Calculated properties

- 3C-SiC (space group F-43m, No. 216), carbon–silicon divacancy (V_{C}–V_{Si}), 3C polytype, charge -1, spin 1/2, about Cs symmetry, nucleus: C with 3 Si at 1.83 Å, with the most spin: PBEsol on HSE06 geometries isotropic ¹³C hyperfine coupling constant 102 MHz, dipolar ¹³C hyperfine coupling constant T (A∥ = a_iso + 2T) 45.3 MHz, Voronoi spin population of the atom 0.526 electrons